Calculated properties

| crystal | functional | remark | static dielectric constant |
|---|---|---|---|
| melt-quenched amorphous Sn–Al–In–Zn–O (15.6 at.% Sn, 9.9 at.% Al, 6.8 at.% In, 5.7 at.% Zn and 62 at.% O) | DFT-r2SCAN | a learned potential made the glass | 13.8 |
| melt-quenched amorphous Al–La–O (27.2 at.% Al, 12.8 at.% La and 60 at.% O) | DFT-r2SCAN | a learned potential made the glass | 14.6 |